Calculated properties

Formula & Case & Functional & Remark & Result \\
\hline
F/Cu(110) with 2.8 F atoms nm⁻² adsorbed on the originally clean surface & reaction 1/2 F2(g) → F(surface), surface unit cell of 0.72 nm² & RPBE//r²SCAN+rVV10 & r2SCAN+rVV10 missed its lab check & average ΔE of reaction over the coverage range from zero to the present coverage -2.87 eV; ΔEr averaged over the coverage interval starting at 1.4 nm⁻² and ending at this coverage -2.87 eV \\
NiAl (110) surface, bare before adsorption, with 1.1 × 10¹⁴ N atoms/cm² adsorbed & reaction NH3(g) → N(surface) + 3/2 H2(g), surface unit cell of 0.92 nm² & RPBE//r²SCAN+rVV10 & r2SCAN+rVV10 missed its lab check & average ΔE of reaction over the coverage range from zero to the present coverage 1.01 eV \\
initially bare Si0.5Ge0.5(100), with buckled dimers (p(2×2)), after adsorbing 1.6 F per nm² & reaction HF(g) → F(surface) + 1/2 H2(g), surface unit cell of 1.23 nm² & r²SCAN+rVV10 & this method missed its lab check on metals; one random arrangement of the alloy & average ΔE of reaction over the coverage range from zero to the present coverage -1.81 eV \\
F/Al(100) with 12.6 F atoms nm⁻² adsorbed on the originally clean surface & reaction F(g) → F(surface), surface unit cell of 1.27 nm² & RPBE//r²SCAN+rVV10 & r2SCAN+rVV10 missed its lab check; a rebuilt layer, which a real surface needn't reach & average ΔE of reaction over the coverage range from zero to the present coverage -5.20 eV \\
rearranged form of fluorinated monoclinic HfO2(-111), with F, after replacing 0.8 O per nm² by 2 F each & reaction O(surface) + 2 HF(g) → 2 F(surface) + H2O(g), 1.31 nm² cell & r²SCAN+rVV10 & not checked against measurements; a rebuilt layer, which a real surface needn't reach & average ΔE of reaction over the coverage range from zero to the present coverage -1.31 eV \\
originally adsorbate-free Si(100) with buckled dimer rows in p(2×2) order, with 10.2 H nm⁻² added by adsorption & reaction H(g) → H(surface), surface unit cell of 1.18 nm² & HSE06//r²SCAN+rVV10 & r2SCAN+rVV10 missed its lab check on metals; a rebuilt layer, which a real surface needn't reach & average ΔE of reaction over the coverage range from zero to the present coverage -3.02 eV \\
S/Ru(0001) with 15.9 S atoms nm⁻² adsorbed on the originally clean surface & reaction H2S(g) → S(surface) + H2(g), surface unit cell of 0.76 nm² & rev-vdW-DF2//r²SCAN+rVV10 & r2SCAN+rVV10 missed its lab check; a rebuilt layer, which a real surface needn't reach & average ΔE of reaction over the coverage range from zero to the present coverage -1.19 eV \\
initially bare RuAl(110), after adsorbing 4.0 Cl per nm² & reaction 1/2 Cl2(g) → Cl(surface), 1.00 nm² cell & rev-vdW-DF2//r²SCAN+rVV10 & r2SCAN+rVV10 missed its lab check; r2SCAN+rVV10's magnetism here may be an artefact & average ΔE of reaction over the coverage range from zero to the present coverage -2.27 eV; ΔEr averaged over the coverage interval starting at 1.0 nm⁻² and ending at this coverage -2.27 eV \\